When In₂LiAsTe₂ (I4̄m2) is calculated with GGA-PBEsol (remark: without LO-TO splitting), the highest Γ-point phonon frequency is 337 cm⁻¹.
We ran GGA-PBEsol on Be₅CdS₅Se (P3m1) and found that its formation energy per atom is -0.91 eV atom⁻¹.